Calculated properties

We ran HSE06 ΔSCF on r2SCAN+rVV10 geometries on a C atom (bonded to 3 H and Ga; C-Ga 1.98 Å) of intact adsorbed GaMe3 on clean (0001) face of Al2O3 in the alpha phase (surface coverage 0.73 nm⁻²) (remark: not checked against measurements; at best metastable, as a reacted form is lower) and found that its core-level C 1s binding-energy shift (relative to C bonded to 3 H and Ga in gaseous GaMe3) is -0.46 eV.
We ran PBEsol ΔSCF on r2SCAN+rVV10 geometries on a C atom (bonded to 2 H and 2 C) of intact adsorbed Si(nPr)(OMe)3 on bare Cu(111) surface (surface coverage 0.67 nm⁻²) (remark: not checked against measurements) and found that its core-level C 1s binding-energy shift (relative to C bonded to 2 H and 2 C in gaseous Si(nPr)(OMe)3, after adding the adsorbate-free surface's work function) is -0.83 eV.
We ran r2SCAN ΔSCF on r2SCAN+rVV10 geometries on a C atom (in C2H5S; bonded to 3 H and C) of the adsorbed product of the step EtSH → SEt* + H* (EtSH dissociates at a bond to H) on bare Ru(0001) surface (surface coverage 0.99 nm⁻²) (remark: not checked against measurements; the product may have lower forms) and found that its core-level C 1s binding-energy shift (relative to C bonded to 3 H and C in gaseous EtSH, after adding the adsorbate-free surface's work function) is -0.86 eV, its initial-state part of the C 1s shift (relative to C bonded to 3 H and C in gaseous EtSH, after adding the adsorbate-free surface's work function) is 1.10 eV and its final-state (screening) part of the C 1s shift (relative to C bonded to 3 H and C in gaseous EtSH, after adding the adsorbate-free surface's work function) is -1.96 eV.
When a C atom (bonded to 2 H, C and Ga; one of 2 alike) of intact adsorbed GaEt3 on hydroxylated (-111) face of monoclinic-phase HfO2 bearing 2.3 terminal and 2.3 bridging OH groups per square nanometer (surface coverage 0.76 nm⁻²) is calculated with r2SCAN ΔSCF on r2SCAN+rVV10 geometries (remark: not checked against measurements), the core-level C 1s binding-energy shift (relative to C bonded to 2 H, C and Ga in gaseous GaEt3) is -1.20 eV, the initial-state part of the C 1s shift (relative to C bonded to 2 H, C and Ga in gaseous GaEt3) is -0.31 eV and the final-state (screening) part of the C 1s shift (relative to C bonded to 2 H, C and Ga in gaseous GaEt3) is -0.89 eV.
We ran RPBE ΔSCF on r2SCAN+rVV10 geometries on a C atom (bonded to 3 H and N; one of 6 alike) of intact adsorbed HfCp(NMe2)3 on clean (110) surface of RuAl (surface coverage 1.00 nm⁻²) (remark: not checked against measurements; partly dissociated, with a bond stretched by over 18%; at best metastable, as a reacted form is lower) and found that its core-level C 1s binding-energy shift (relative to C bonded to 3 H and N in gaseous HfCp(NMe2)3, after adding the adsorbate-free surface's work function) is -0.64 eV.
We ran HSE06 ΔSCF on r2SCAN+rVV10 geometries on a C atom (in a molecule with no bond to the surface; bonded to H, 2 C and Ru; C-C 1.41 to 1.42 Å, C-Ru 2.22 Å; one of 6 alike) of intact adsorbed (benzene)(1,3-cyclohexadiene)ruthenium on α-cristobalite SiO2(101) surface with 4.9 single silanol groups per nm² (surface coverage 0.61 nm⁻²) (remark: not checked against measurements) and found that its core-level C 1s binding-energy shift (relative to C bonded to H, 2 C and Ru in gaseous Ru(C6H6)(chd), 1.41, 1.42 and 2.24 Å from its heavy neighbours) is 0.10 eV.
When a C atom (in C6H6N; bonded to N and 2 C) of the adsorbed product of the step OH* + aniline → NHPh* + H2O on OH-terminated m-ZrO2(-111) (4.5 bridging OH nm⁻²) (surface coverage 0.75 nm⁻²) is calculated with PBEsol ΔSCF on r2SCAN+rVV10 geometries (remark: not checked against measurements; the product may have lower forms), the core-level C 1s binding-energy shift (relative to C bonded to N and 2 C in gaseous aniline) is -1.38 eV.
When a C atom (in C2H6N; bonded to 3 H and N; one of 2 alike) of the adsorbed product of the step SiMe3(NMe2) → SiMe3* + NMe2* on β-Si3N4 (0001) surface without adsorbates (surface coverage 0.67 nm⁻²) is calculated with r2SCAN ΔSCF on r2SCAN+rVV10 geometries (remark: not checked against measurements; the surface is metastable, as it has a lower form; the product may have lower forms), the core-level C 1s binding-energy shift (relative to C bonded to 3 H and N in gaseous SiMe3(NMe2)) is -0.37 eV, the initial-state part of the C 1s shift (relative to C bonded to 3 H and N in gaseous SiMe3(NMe2)) is 0.75 eV and the final-state (screening) part of the C 1s shift (relative to C bonded to 3 H and N in gaseous SiMe3(NMe2)) is -1.12 eV.
We ran PBEsol ΔSCF on r2SCAN+rVV10 geometries on a C atom (bonded to 3 H and N; one of 6 alike) of intact adsorbed HfCp(NMe2)3 on bare Ir(111) surface (surface coverage 0.98 nm⁻²) (remark: not checked against measurements) and found that its core-level C 1s binding-energy shift (relative to C bonded to 3 H and N in gaseous HfCp(NMe2)3, after adding the adsorbate-free surface's work function) is 0.14 eV.
When a C atom (in C4F5; bonded to 2 C and F) of reacted hexafluorobutadiene (split into C4F5 (on Ti) and F (on Ti)) on clean (100) surface of TiN (surface coverage 0.86 nm⁻²) is calculated with r2SCAN ΔSCF on r2SCAN+rVV10 geometries (remark: not checked against measurements; other products may be lower), the core-level C 1s binding-energy shift (relative to C bonded to 2 C and F in gaseous C4F6, after adding the adsorbate-free surface's work function) is -4.03 eV, the initial-state part of the C 1s shift (relative to C bonded to 2 C and F in gaseous C4F6, after adding the adsorbate-free surface's work function) is -1.68 eV and the final-state (screening) part of the C 1s shift (relative to C bonded to 2 C and F in gaseous C4F6, after adding the adsorbate-free surface's work function) is -2.35 eV.
We ran RPBE ΔSCF on r2SCAN+rVV10 geometries on a C atom (bonded to 2 H, N and C) of intact adsorbed HNEtMe on bare NiSi(010), in the setting Pnma, whose b is the shortest axis (coverage 0.89 per nm²) (remark: not checked against measurements; the thin slab distorts; the surface is metastable, as it has a lower form) and found that its core-level C 1s binding-energy shift (relative to C bonded to 2 H, N and C in gaseous HNEtMe, after adding the adsorbate-free surface's work function) is -0.39 eV.
When a C atom (bonded to F and 2 C, and to Mo of the surface) of intact adsorbed hexafluorobutadiene on bare Mo(110) (coverage 0.89 per nm²) is calculated with PBEsol ΔSCF on r2SCAN+rVV10 geometries (remark: not checked against measurements; at best metastable, as a reacted form is lower), the core-level C 1s binding-energy shift (relative to C bonded to 2 C and F in gaseous C4F6, after adding the adsorbate-free surface's work function) is -3.26 eV.